Simulation summary

Task: estimate the HSE result for Mg on Ga's site with added H near the interface of pseudomorphic Al0.25Ga0.75N on GaN(0001) (in the GaN, 3.7 Å away from interface 1 with Al₀.₂₅Ga₀.₇₅N, gallium face (0001)) (remark: one site in one model; shallow levels aren't counted).
Answer: stable charge state across the GaN band gap 0.00 e

Q: What does r2SCAN+rVV10 give for the etch step (*Si)2SiCl2 + F2(g) → (*Si)SiCl2F + *SiF (F2 breaking the Si-Si back bond; once the site has reacted with 1 Cl2) on Si(111) with every top Si atom bearing a single Cl (lateral cell area of 1.15 nm²) (remark: not checked against measurements; an adsorbed atom starts beneath the surface; includes the strain of a crowded layer)?
A: The adsorption energy before reaction (negative if bound) is -0.15 eV.

Q: What does HSE give for Sr on Hf's site next to Y on Hf's site in HfO2 (space group Pca21) (charge 0, spin 1/2, about C1 symmetry, nucleus: Hf with 7 O at 2.02 to 2.25 Å, 4.39 Å from the atom with the most spin) (remark: a lower, rearranged state exists; the electron may be partly the host's own; the isotropic part lacks core polarization)?
A: The ¹⁷⁷Hf isotropic hyperfine parameter a_iso is 5.09 MHz and the axial part (A∥ − A_iso)/2 of the ¹⁷⁷Hf hyperfine tensor is 2.47 MHz.

Q: What does r²SCAN give for a missing O atom neighboring an Al dopant on a Ti site in rutile TiO₂ (charge +1, atom: Ti with 5 O at 1.77 to 1.97 Å, 2.2 Å from the defect)?
A: The ground-state Bader charge of Ti is 2.27 e and the Δq_Bader(Ti) relative to the pristine bulk is -0.07 e.

Task: estimate the optB88-vdW//rev-vdW-DF2 result for the reaction H2O* → OH* + H* on Al/Cu-terminated η2-CuAl(001) (axes b < c < a) (remark: the same calculation in rev-vdW-DF2 missed its lab check).
Answer: intrinsic activation energy of the surface step, from the adsorbed reactant 0.34 eV and TS energy vs. gas-phase reactant -0.42 eV

Task: estimate the r²SCAN result for a Zn atom (bonded to 4 O; 3.02 Å from the defect) at an O vacancy (charge +2; the missing O was bonded to 1 In and 2 Ga; nearest metals In at 2.4 Å, Ga at 2.4 Å, Zn at 2.7 Å, Zn at 2.8 Å and Zn at 3.0 Å) in amorphous indium gallium zinc oxide with an atomic ratio of In:Ga:Zn = 1:2:1 (remark: not checked against measurements; a learned potential made the glass; without the cell's charged background, about 0.2 eV higher per unit of positive charge; with the core hole its sign may differ).
Answer: initial-state zinc 1s core-electron binding energy minus its mean value in the film without defects 0.12 eV and Zn 1s BE shift (initial state only, same atom, defective minus pristine) -0.10 eV

Task: estimate the PBE0-D3(BJ)//ωB97X-D3(BJ) result for the gas-phase dissociative ionization e⁻ + La(vinyl)3 → La(vinyl)2⁺ + C2H3 + 2 e⁻ (remark: not checked against measurements).
Answer: 0 K thermochemical threshold energy 7.99 eV

Q: What does r2SCAN ΔSCF on HSE06 geometries give for an O atom (bonded to 2 Si at 1.59 to 1.60 Å with an angle of 120°; 3.8 Å from the defect's centre; 4.0 Å into the amorphous Si2N2O from the interface) at an N vacancy (charge +1; 0.7 Å into the amorphous Si2N2O from the interface) in a stack of Si₂N₂O/Si(001) stack (remark: atoms' shifts narrowly missed their lab check; one small model of the interface; atoms move off their sites)?
A: The O 1s binding energy shift with respect to the same atom without the defect is 0.41 eV.

Task: estimate the ωB97M-V//ωB97X-D3(BJ) result for the gas-phase dissociative ionization e⁻ + MnCp(CO)(NH3) → MnCp(CO)⁺ + NH3 + 2 e⁻ (remark: not checked against measurements; a ground state's spin is unsure).
Answer: 0 K thermochemical threshold energy 6.63 eV

Task: estimate the r2SCAN+rVV10 result for an N atom (bonded to H and 2 C) of intact adsorbed pyrrole on bare Ge(100), with buckled dimers (p(2×2)) (coverage 0.78 per nm²).
Answer: nitrogen–hydrogen bond length 1.02 Å, d_min(N–C) 1.34 Å, longest N–C bond 1.38 Å and height above the topmost non-hydrogen atom of the adsorbate-free surface 1.6 Å

Q: What does HSE give for a Ti dopant on a La site in hexagonal La₂O₃ (spin-polarized, total moment 1 μB at charge state 0 and 0 μB at charge state -1, not the lowest-energy structure but a metastable one at charge state 0) (remark: the spin is unsure)?
A: The (0/1-) CTL above the VBM is 4.53 eV and the (0/1-) CTL below the CBM is 0.71 eV.

Task: estimate the r2SCAN with HSE06 band edges result for a Se dopant on an As site in Ga₇AlAs₈ (space group F4̄3m) (ordered-alloy host, Wyckoff position 16e, coordinated by 1 Al and 3 Ga (mean bond length 2.45 Å), growth limit most favourable to the defect, Δμ(Se) = -1.45 eV, Δμ(As) = -0.9 eV vs. the elemental phases) (remark: not checked against measurements).
Answer: formation energy at the VBM for charge state +1 -0.35 eV and defect formation enthalpy with the Fermi energy at midgap 0.39 eV

Q: What does r2SCAN ΔSCF on r2SCAN+rVV10 geometries give for a surface Ni atom (bonded to 4 Si, and to Cl of the adsorbate; 0.2 Å above the adsorbate-free surface's top heavy atom) beside intact adsorbed AlMeCl2 on NiSi(010) (clean surface, Pnma indexing, b = shortest axis) (surface coverage 0.89 nm⁻²) (remark: its lab check passed, but had no case like this; the thin slab distorts; the surface is metastable, as it has a lower form; its calibration, in a metal, may not carry over; at best metastable, as a reacted form is lower)?
A: The BE(Ni 2p3/2) relative to the Fermi edge with single-line experimental calibration is 852.89 eV.

Q: What does LAK on r2SCAN geometries give for an O atom (bonded to 3 In; 2.97 Å from the defect) at an O vacancy (charge 0; the missing O was bonded to 3 In and 1 Zn; nearest metals Zn at 1.8 Å, In at 1.8 Å, In at 2.5 Å, In at 2.7 Å and Zn at 3.8 Å) in amorphous In-Zn oxide (In:Zn = 2:1) (remark: such values missed their lab check; a learned potential made the glass)?
A: The ¹⁷O C_Q is 3.57 MHz.

Q: What does r2SCAN-D4//ωB97X-D3(BJ) (ωB97X-V for some structures) give for the gas-phase oxidative-addition pathway from RuCl₂(CO)₂ + SiH₂Cl₂ to Ru(SiH₂Cl)Cl₃(CO)₂ (remark: the same calculation in ωB97M-V missed its lab check on transition metals' reaction enthalpies; a species has a lower, rearranged form; a species is a high-lying triplet, not what would really form)?
A: The enthalpy change of the reaction at 298 K is 145.6 kJ/mol.

Q: What does r²SCAN give for the Si-Ti pair (Si on Cu's site and Ti on Cu's site) in Cu (space group Fm-3m) (108-site supercell, 4.43 Å apart, on lattice sites 4.37 Å apart, sharing 2 host neighbours)?
A: The nearest Ti–Cu separation is 2.56 Å and the distance of the titanium atom from its nominal lattice position is 0.03 Å.

Q: What does rev-vdW-DF2 give for the decomposition of CH₃CH₂I* into C₂H₅* and I* over Ru(0001) with MeCp preadsorbed at 1.9 × 10¹⁴ cm⁻² (simulation cell of 1.59 nm² in the surface plane) (remark: not checked against measurements)?
A: The Δ_rE for separately adsorbed species is -1.64 eV.

Task: estimate the rev-vdW-DF2 result for the band of the Si-O stretch of OH bonded to Si (mixed with the bend of OH bonded to Si; motion of the slab's own bonds; the lower in wavenumber of 2 such; one mode per cell) at the reacting site before the step O-MoCl4* + SiH4 → O-MoHCl3* + SiH3Cl (earlier: MoCl5 binds at O-H and loses Cl as HCl) on hydroxylated (101) face of α-cristobalite SiO₂ with 4.9 OH nm⁻² present as single silanols (lateral cell size 1.6 nm²) (remark: not checked against measurements).
Answer: IR intensity per cell from the dynamic dipole normal to the surface 11 km/mol

Task: estimate the DD-PBE0 on HSE06 geometries result for a missing Zn atom neighboring a S dopant on an O site in wurtzite ZnO (space group P6₃mc) (charge +1, spin 1/2, about C1 symmetry, nucleus: Zn with 4 O at 1.94 to 1.98 Å, 3.57 Å from the atom with the most spin) (remark: the isotropic part lacks core polarization).
Answer: ⁶⁷Zn Fermi contact parameter a -6.32 MHz and ⁶⁷Zn dipolar hyperfine coupling T (A∥ = a_iso + 2T) 0.93 MHz

Task: estimate the harmonic transition-state theory on rev-vdW-DF2 result for the reaction SiH3Cl* → SiH3* + Cl* on Si-terminated CoSi2(111) precovered with 2.7 Me-amd per nm² (1.49 nm² cell, Me-amd: N,N'-dimethylacetamidinate) (remark: this method missed its lab check on clean surfaces' barriers; the layer has a lower arrangement that the search missed; any barrier to entering the layer is left out; the saddle is mainly another motion than the bond's breaking).
Answer: common logarithm of the reaction probability per surface collision from the gas phase at 300 °C, layer blocking not included -6.6

Task: estimate the PBEsol ΔSCF on r2SCAN geometries result for a Be dopant on an Al site neighboring a B dopant on an Al site in w-AlN (charge -1, atom: N with 1 B at 1.62 Å, 2 Al at 1.91 Å and 1 Be at 1.98 Å, 1.6 Å from the defect) (remark: such values missed their lab check).
Answer: ΔBE(N 1s) vs. defect-free bulk -0.65 eV

Task: estimate the DD-PBE0 + transition-state theory with r2SCAN prefactors result for interstitial H in amorphous In2O3 (in cells of 150 atoms) (150-atom supercell, sample 4) (remark: a learned potential made the glass; the activation energy is too high, to judge by measurements on In-Ga-Zn oxides).
Answer: activation energy of the defect's diffusivity at charge +1, 100 to 400 °C 1.21 eV and log D_0 (base 10, D_0 in cm²/s) from the Arrhenius relation D = D_0 exp(-E_a/kT), q = +1, 100 to 400 °C -1.4

Q: What does PBEsol + non-self-consistent spin-orbit coupling on rescaled r2SCAN geometries give for a freestanding (001) thin film (t = 0.57 nm) of TaP (space group I4₁md) (asymmetric slab of 4 atomic layers, ordered O adlayer (9 atoms/nm²) on the Ta-terminated top surface, 300 K, transport along the lower-conductivity in-plane <100> direction) (remark: not checked against measurements)?
A: The ballistic conductance divided by width (G_b/W) is 3.03 G₀/nm, the ballistic conductance per unit area is 0.414 ×10¹⁵ S/m², the ballistic conductance per area normalized to the bulk value is 11.6 and the σ/σ_bulk (same constant τ) is 12.0.

Task: estimate the r²SCAN result for an O atom (neighbours Zn at 1.89 Å (which has 4 O), Zn at 1.94 Å (3 O), In at 2.08 Å (5 O); 2.73 Å from the defect) at an O vacancy with one H 3.0 Å away (charge -1; as H on metal; the missing O was bonded to 1 In and 3 Zn; the metals nearest to the vacant site are Zn at 1.4 Å, Zn at 1.5 Å, In at 2.1 Å, Zn at 2.5 Å and Zn at 3.2 Å) in amorphous In-Zn oxide (In:Zn = 1:3) (remark: such values missed their lab check; a learned potential made the glass; it may ionize in a larger cell; metals trap two of the electrons, and in HSE06 such forms are almost never as stable as charge +1).
Answer: ¹⁷O C_Q 4.50 MHz and asymmetry parameter of the nuclear quadrupole interaction 0.51